Computed values

Calculations on a Ge vacancy near the interface of SiO2 on relaxed Si0.25Ge0.75(001) (2.1 Å into the Si0.25Ge0.75 from interface 2, at a site bonded to 2 Ge + 2 Si) with DFT (r2SCAN) (remark: one site in one model; one charge is only metastable; not converged with the cell's size; the same calculation in HSE06 missed its lab check) yield a +1/0 CTL relative to the Si0.25Ge0.75 VBM of -0.41 eV.